1. reaction intermediate of MoH(O)<sub>2</sub>Cl + BH<sub>3</sub> → MoH<sub>2</sub>(O)<sub>2</sub> + BH<sub>2</sub>Cl (ligand exchange, gas phase), spin multiplicity 1, containing both the breaking and the forming bonds: r²SCAN-D4//ωB97X-D3(BJ) (remark: not checked against measurements) ΔH_298 with respect to the isolated reactants -77.6 kJ/mol
2. the reactant complex of the gas-phase protolysis Ga(CH3O)F2 + CH3OH → Ga(CH3O)2F + HF, singlet: ωB97M-V//ωB97X-D3(BJ) (remark: not checked against measurements) ΔH_298 with respect to the isolated reactants -103.8 kJ/mol
3. reaction intermediate of BBr<sub>3</sub> + TiCl<sub>4</sub> → BBr<sub>2</sub>Cl + TiBrCl<sub>3</sub> (ligand exchange, gas phase), spin multiplicity 1, containing both the breaking and the forming bonds: PBE0-D3(BJ)//ωB97X-D3(BJ) (remark: not checked against measurements) ΔH_298 with respect to the isolated reactants 9.9 kJ/mol
4. the reactant complex of the gas-phase oxidative addition Ru(Me-amd)2(CO) + N2H4 → Ru(Me-amd)2(NH2)2(CO), singlet; Me-amd: N,N'-dimethylacetamidinate: ωB97M-V//ωB97X-D3(BJ) (remark: not checked against measurements) ΔH_298 with respect to the isolated reactants -121.8 kJ/mol
5. prereaction complex for the ligand exchange Si(CH<sub>3</sub>)<sub>2</sub>(OCH<sub>3</sub>)<sub>2</sub>(g) + Al(CH<sub>3</sub>)<sub>3</sub>(g) → Si(CH<sub>3</sub>)<sub>3</sub>(OCH<sub>3</sub>)(g) + Al(CH<sub>3</sub>O)(CH<sub>3</sub>)<sub>2</sub>(g), S = 0: PBE0-D3(BJ)//ωB97X-D3(BJ) (remark: not checked against measurements) ΔH_298 with respect to the isolated reactants -79.4 kJ/mol
6. prereaction complex for the ligand exchange InHCl<sub>2</sub>(g) + AlH<sub>3</sub>(g) → InH<sub>2</sub>Cl(g) + AlH<sub>2</sub>Cl(g), S = 0: r²SCAN-D4//ωB97X-D3(BJ) (remark: not checked against measurements) ΔH_298 with respect to the isolated reactants -85.8 kJ/mol
7. the reactant complex of the gas-phase ligand exchange RuF5 + TiCl4 → RuClF4 + TiCl3F, quartet: PBE0-D3(BJ)//ωB97X-D3(BJ) (remark: not checked against measurements) ΔH_298 with respect to the isolated reactants -8.8 kJ/mol
8. association complex formed by RuCl4 and SiH(CH3)3 in the gas phase before they exchange ligands to yield RuHCl3 and SiCl(CH3)3, singlet state: PBE0-D3(BJ)//ωB97X-D3(BJ) (remark: not checked against measurements; a ground state's spin is unsure) ΔH_298 with respect to the isolated reactants -52.2 kJ/mol
9. reactant complex of the gas-phase protolysis Ti(NH2)CpCl2 + NH3 → Ti(NH2)2CpCl + HCl, S = 0: ωB97M-V//ωB97X-D3(BJ) (remark: not checked against measurements) ΔH_298 with respect to the isolated reactants -22.4 kJ/mol
10. the product complex of the gas-phase protolysis Rh(C2H4)2Cp + CH3SH → Rh(C2H4)2(CH3S) + CpH, singlet: r²SCAN-D4//ωB97X-D3(BJ) (remark: not checked against measurements) ΔH_298 with respect to the isolated reactants 40.9 kJ/mol
11. reaction intermediate of CoCl<sub>2</sub> + AlH(CH<sub>3</sub>)<sub>2</sub> → CoHCl + Al(CH<sub>3</sub>)<sub>2</sub>Cl (ligand exchange, gas phase), quartet, with both the old and the new bonds: PW6B95-D3(BJ)//ωB97X-D3(BJ) (remark: not checked against measurements) ΔH_298 with respect to the isolated reactants -155.9 kJ/mol
12. reactant complex of the gas-phase ligand exchange Cu(dmap)2 + Al(CH3)3 → Cu(dmap)(CH3) + Al(dmap)(CH3)2, doublet; dmap: 1-dimethylamino-2-propoxide: r²SCAN-D4//ωB97X-D3(BJ) (remark: not checked against measurements) ΔH_298 with respect to the isolated reactants -146.7 kJ/mol
13. pre-reaction complex of the gas-phase oxidative addition Ir(Me-amd)(CO) + H<sub>2</sub>O → IrH(Me-amd)(OH)(CO), singlet; Me-amd: N,N'-dimethylacetamidinate: r²SCAN-D4//ωB97X-D3(BJ) (remark: not checked against measurements) ΔH_298 with respect to the isolated reactants -103.4 kJ/mol
14. reactant complex of the gas-phase ligand exchange Zr(N(CH3)2)4 + SiH2Cl2 → Zr(N(CH3)2)3Cl + SiH2ClN(CH3)2, S = 0: PW6B95-D3(BJ)//ωB97X-D3(BJ) (remark: not checked against measurements) ΔH_298 with respect to the isolated reactants -57.2 kJ/mol
15. intermediate of the gas-phase ligand exchange TiCpCl3 + Al(CH3)3 → Ti(CH3)Cl3 + Al(CH3)2Cp, spin multiplicity 1, containing both the breaking and the forming bonds: PW6B95-D3(BJ)//ωB97X-D3(BJ) (remark: not checked against measurements) ΔH_298 with respect to the isolated reactants 99.0 kJ/mol
16. reactant complex of the gas-phase abstraction Ir(EtCp)(CO)2 + OH → Ir(cyclo[C(CH2CH2)CHCHCHCH])(CO)2 + H2O, spin multiplicity 2: PW6B95-D3(BJ)//ωB97X-D3(BJ) (remark: not checked against measurements) ΔH_298 with respect to the isolated reactants -66.1 kJ/mol
17. the product complex of the gas-phase oxygen transfer IrCl3 + N2O → IrOCl3 + N2, triplet: ωB97M-V//ωB97X-D3(BJ) (remark: not checked against measurements; strong spin-orbit coupling is left out) ΔH_298 with respect to the isolated reactants -128.3 kJ/mol
18. reaction intermediate of Pt(CH<sub>2</sub>CHCH<sub>2</sub>)<sub>2</sub> + GeH<sub>4</sub> → PtH(CH<sub>2</sub>CHCH<sub>2</sub>) + GeH<sub>3</sub>CH<sub>2</sub>CHCH<sub>2</sub> (ligand exchange, gas phase), singlet spin state, its reacting bonds limited to the old platinum–carbon and the new platinum–hydrogen: PBE0-D3(BJ)//ωB97X-D3(BJ) (remark: not checked against measurements) ΔH_298 with respect to the isolated reactants -16.8 kJ/mol
19. post-reaction complex of the gas-phase ligand exchange SnCl<sub>4</sub> + Al(N(CH<sub>3</sub>)<sub>2</sub>)3 → Sn(N(CH<sub>3</sub>)<sub>2</sub>)Cl<sub>3</sub> + Al(N(CH<sub>3</sub>)<sub>2</sub>)2Cl, S = 0: PBE0-D3(BJ)//ωB97X-D3(BJ) (remark: not checked against measurements) ΔH_298 with respect to the isolated reactants -197.6 kJ/mol
20. product complex (PC) for Pt(CH<sub>2</sub>CHCH<sub>2</sub>)<sub>2</sub> + HI → Pt(CH<sub>2</sub>CHCH<sub>2</sub>)I + CH<sub>3</sub>CHCH<sub>2</sub> (protolysis, gas phase), S = 0: PBE0-D3(BJ)//ωB97X-D3(BJ) (remark: not checked against measurements) ΔH_298 with respect to the isolated reactants -155.9 kJ/mol
21. exit-channel complex of the gas-phase ReCl<sub>5</sub> + Zn(C<sub>2</sub>H<sub>5</sub>)<sub>2</sub> → Re(C<sub>2</sub>H<sub>5</sub>)Cl<sub>4</sub> + Zn(C<sub>2</sub>H<sub>5</sub>)Cl ligand exchange, in the S = 1 spin state: r²SCAN-D4//ωB97X-D3(BJ) (remark: not checked against measurements; strong spin-orbit coupling is left out) ΔH_298 with respect to the isolated reactants -179.1 kJ/mol
22. the product complex of the gas-phase ligand exchange RuOF4 + Al(C2H5)3 → RuO(C2H5)F3 + Al(C2H5)2F, singlet: ωB97M-V//ωB97X-D3(BJ) (remark: not checked against measurements) ΔH_298 with respect to the isolated reactants -366.2 kJ/mol
23. reactant complex of the gas-phase ligand exchange InCl3 + Si(CH3)3(N(CH3)2) → In(N(CH3)2)Cl2 + SiCl(CH3)3, S = 0: PBE0-D3(BJ)//ωB97X-D3(BJ) (remark: not checked against measurements) ΔH_298 with respect to the isolated reactants -135.6 kJ/mol
24. oxidative-addition intermediate in the homogeneous gas reaction between RuCl2(CO)2 and N2H4 that produces Ru(NH2)2Cl2(CO)2, singlet state, old and new bonds both present: ωB97M-V//ωB97X-D3(BJ) (remark: not checked against measurements) ΔH_298 with respect to the isolated reactants -207.0 kJ/mol